{"compound": "gas-phase ligand-exchange TS for SiH2I2 + BCl3 → SiHClI2 + BHCl2", "system": "singlet path", "method": "ωB97X-D3(BJ)", "breaking Si–H bond length [Å]": 1.64, "MBO(Si–H) for the breaking bond": 0.48, "breaking B–Cl bond length [Å]": 1.90, "MBO(B–Cl) for the breaking bond": 0.88, "incipient Si–Cl bond distance [Å]": 2.44, "Mayer bond order of the developing silicon–chlorine bond": 0.52}
{"compound": "aqueous cleavage of the Si-O bond of Si(OH)-O at a corner of the cube Si8O12, whose other corners bear H (a cluster model of SiO2) by HF", "system": "3 further explicit waters, etchant at 1 mol/L, associative path", "method": "ωB97M-V/SMD//B3LYP-D4", "remark": "this method missed its lab check; the change with temperature is unreliable", "Gibbs free energy of activation ΔG‡ at 80 °C for the greatest climb from the reactants or any previously reached minimum [kJ/mol]": 73.0, "log10 of the per-bond transition state theory rate in s⁻¹ at 80 °C in 1 M etchant": 2.1}
{"compound": "Pca2_1 Hf0.5Zr0.5O2 (111) slab in vacuum (6 cation layers)", "system": "polar axis c, Hf and Zr in alternate planes, with 1 × (OH⁻ added on the positive face and H⁺ added on the negative face), doped with 2 La for Hf and 1 O vacancy per 45 Å² cell, dopants in the middle layers", "method": "r2SCAN on r2SCAN+rVV10 geometries", "remark": "not checked against measurements; the doped film is only metastable; sensitive to the arrangement of H; its sign can depend on which middle layer the dopants took", "E_vac offset change vs. undoped film (P+ face minus P− face) [eV]": 0.00}
{"compound": "wurtzite-phase GaN(0001) capacitor with NbO2-terminated SrNbO3(001) top and bottom electrodes shorted together", "system": "8 cation planes thick, cubic perovskite SrNbO3 strained to fit the film, single domain", "method": "PBEsol with a finer k-mesh on r2SCAN+rVV10 geometries", "remark": "the same calculation in r2SCAN+rVV10 missed its lab check; an interface reacted; sensitive to the k-mesh; includes any change in the interface's bonding", "n-type SBH difference between polarization states (away from minus toward the electrode) [eV]": -0.13}
{"compound": "amorphous GaF3", "system": "reaction Ga(PMe3)* + 3 F* → Ga vacancy + GaF3(PMe3)(g) at a top Ga atom (originally bonded to 5 F), 1.39 nm² cell", "method": "HSE06-D3(BJ)//r2SCAN+rVV10", "remark": "not checked against measurements; a state may be metastable; one site of one small amorphous model", "desorption energy of the etching product [eV]": 2.87}
{"compound": "monoclinic hafnium oxide", "system": "In_Hf-Sc_Hf pair, charge -1, spin 1/2, about C1 symmetry, nucleus: Hf with 7 O at 2.02 to 2.28 Å, 4.63 Å from the atom with the most spin", "method": "HSE06", "remark": "a lower, rearranged state exists; the isotropic part lacks core polarization", "¹⁷⁷Hf Fermi contact hyperfine interaction [MHz]": 7.62, "¹⁷⁷Hf anisotropic hyperfine parameter b (A∥ = a + 2b) [MHz]": 0.87}
{"compound": "amorphous In-Ga-Zn-O (In:Ga:Zn = 2:1:1)", "system": "O atom (bonded to 3 In; 2.98 Å from the defect) at an O vacancy with one H 2.6 Å away (charge -1; as H on metal; the missing O was bonded to 3 In; the metals nearest to the vacant site are In at 1.7 Å, In at 1.8 Å, In at 2.3 Å, In at 3.1 Å and Ga at 3.4 Å)", "method": "HSE06 on r2SCAN geometries", "remark": "such values missed their lab check; a learned potential made the glass; it may ionize in a larger cell; metals trap two of the electrons, and in HSE06 such forms are almost never as stable as charge +1", "oxygen-17 quadrupolar coupling C_Q [MHz]": 4.75}
{"compound": "amorphous In-Ga-Zn-O (In:Ga:Zn = 3:1:1)", "system": "In atom (bonded to 6 O; 3.71 Å from the defect) at an O vacancy holding one H (charge +1; as H on metal; the missing O was bonded to 4 In; nearest metals In at 2.1 Å, In at 2.2 Å, In at 2.6 Å, In at 2.6 Å and In at 3.7 Å)", "method": "LAK on r2SCAN geometries", "remark": "such values missed their lab check, which had only other elements; a learned potential made the glass; the sign means little, as η is near 1", "QCC C_Q for In-115 [MHz]": 180}
{"compound": "copper", "space_group": "Fm-3m, No. 225", "system": "ordered Rh-for-Cu substitution (1 per 16 Cu sites), neutral Cu15Rh cell of symmetry Im-3m, in tension along [110], other stresses relaxed", "method": "r2SCAN", "strain energy at 1% tensile strain [meV/atom]": 0.6, "strain energy at 2.5% tensile strain [meV/atom]": 3.2, "strain energy at 5% tensile strain [meV/atom]": 10.9, "strain energy at 6.2% tensile strain [meV/atom]": 15.6, "strain energy at 7.5% tensile strain [meV/atom]": 20.4, "strain energy at 8.8% tensile strain [meV/atom]": 25.2}
{"compound": "zinc-blende GaAs", "space_group": "F-43m", "system": "Si on As's site next to a vacancy of Ga, charge -1, spin 1/2, about Cs symmetry, nucleus: As with 3 Ga at 2.42 to 2.46 Å, 3.74 Å from the atom with the most spin, mean of 2 alike", "method": "HSE06", "remark": "this charge is never the stable one; the isotropic part lacks core polarization; in a test radical the isotropic part was over 25% off the all-electron value", "Fermi contact hyperfine constant of ⁷⁵As [MHz]": 105, "⁷⁵As anisotropic hyperfine constant b (A∥ = a + 2b) [MHz]": 10.3}
{"compound": "ordered Hf0.5Zr0.5O2", "space_group": "Pc, No. 7", "system": "N_O-Sr_Hf pair, an ordered alloy, in its lowest form at each charge", "method": "DD-r2SCAN", "remark": "the supercell may bias an open shell's anisotropy; not checked against measurements", "dE_f/dε for biaxial strain in the (001) plane, tension positive, q = 0 [meV/%]": -239, "slope of defect formation energy vs. axial tensile strain, uniaxial stress in the [100] direction, q = 0 [meV/%]": -99}
{"compound": "wurtzite GaN", "space_group": "P63mc", "system": "Mg on Ga's site next to Mn on Ga's site, charge +1, spin 1, about Cs symmetry, nucleus: Mn with 4 N at 1.76 to 1.82 Å, part of the defect and with the most spin", "method": "DD-PBE0 on HSE06 geometries", "remark": "not checked against measurements", "⁵⁵Mn quadrupole coupling constant CQ [MHz]": 8.42}
{"compound": "the reactant complex of the gas-phase ligand exchange Ir(EtCp)(CO)2 + AlCl3 → IrCl(CO)2 + Al(EtCp)Cl2", "system": "singlet", "method": "ωB97M-V//ωB97X-D3(BJ)", "remark": "not checked against measurements", "enthalpy minus the summed enthalpies of the isolated reactants, all at 298 K [kJ/mol]": -139.0}
{"compound": "yttrium interstitial in hydrogenated SiCN glass, 21 at.% hydrogen", "system": "charge +1, Fermi level at mid-gap, mean over cells' lowest sites", "method": "PBEsol on r2SCAN geometries", "remark": "not checked against measurements; the glass is a bond-switching model; the guest binds to a flaw of the glass in some cells; the glass settled further in some cells", "solution energy with respect to elemental bulk Y [eV]": -2.10, "solution energy relative to a free yttrium atom [eV]": -6.71}
{"compound": "silicon carbide", "space_group": "P63mc, No. 186", "system": "cleavage fracture on (10-10) planes, wurtzite structure, cut between atomic planes 1.77 Å apart, with Si and C outermost on both sides", "method": "r2SCAN", "remark": "on a k-mesh that may miss the band edges", "calculated energy gap Eg with the separation across the cleavage plane rigidly increased by 0.15 Å [eV]": 2.71, "calculated energy gap Eg with the separation across the cleavage plane rigidly increased by 0.3 Å [eV]": 2.70, "calculated energy gap Eg with the separation across the cleavage plane rigidly increased by 0.45 Å [eV]": 2.43, "calculated energy gap Eg with the separation across the cleavage plane rigidly increased by 0.52 Å [eV]": 2.23, "calculated energy gap Eg with the separation across the cleavage plane rigidly increased by 0.6 Å [eV]": 2.00, "calculated energy gap Eg with the separation across the cleavage plane rigidly increased by 0.8 Å [eV]": 1.40}
{"compound": "β-Ga2O3", "space_group": "C2/m", "system": "Ca on Ga's site next to interstitial H, on the Ga site with 6 O neighbours at a mean 2.00 Å, net spin 1 μB at charge +1 and 0 μB at charge 0", "method": "DD-r2SCAN", "charge-state transition level (0/+) referenced to the VBM [eV]": 1.26, "charge-state transition level (0/+) under the CBM [eV]": 4.28}